First-principles data

formula, space group, case, theory, remark, result
Ba4Ag2Ga, R-3m, "Pb substituting for Ag, 1 in 8", vdW-DF3-opt1, -, N(E) within ~0.4 eV of E_F 0.851 states/eV per atom
monoclinic MnGeCl4, "C2/m, No. 12", "2D sheet, 1 layer thick", rVV10, -, maximum spin magnetic moment on a single atom 4.485 μB
monoclinic Ge2ZrF8, "C2/m, No. 12", "2D sheet, 1 layer thick", HSE06, -, IP 7.8 eV
Ni3Sn4, R-3m, "(0001) surface, 8.7 Å film", LDA, -, vacuum work function 4.1 eV
MgZrSn, P4/nmm, -, PBEsol, -, cell volume per atom 22 Å3/atom
La2Pt3Al4Sn, P-4m2, "neutral Al-on-Pt antisite (4-fold site), 30-atom cell", PBEsol, -, N(E) within ~0.4 eV of E_F 0.543 states/eV per atom
tetragonal ordered Mg0.5Zn0.5TlF3, "P4/mmm, No. 123", -, PBEsol, -, Voigt–Reuss–Hill shear modulus 34.73 GPa; Hill-averaged Young's modulus 91.03 GPa; elastic constant C11 128.4 GPa; elastic constant C12 53.04 GPa
Mg4Y3Cu2, -, "(001) film, about 8 Å thick (on the ordered crystal's own axes), with Sc for the outermost Y", PBEsol, doubtful, N(E) within ~0.2 eV of E_F 0.865 states/eV per atom
rhombohedral Hf2ZnC, "R-3m, No. 166", -, PBEsol, -, N(E) within ~0.4 eV of E_F 0.403 states/eV per atom
NaPd3Ge2, Imma, "Au substituting for Pd (site 2 of 2), 1 in 18", HSE06, -, N(E) within ~0.4 eV of E_F 0.173 states/eV per atom
trigonal TiRuP, "P31m, No. 157", "S substitutional on P (S_P) (next to 6 Ru and 3 Ti), 1 in every 9 substituted", PBEsol, -, N(E) within ~0.4 eV of E_F 0.652 states/eV per atom
(010)-oriented orthorhombic TiV2WN2 surface, "Imm2, No. 44", 4.2 Å thick layer, v2-sregTM, -, vacuum work function 3.8 eV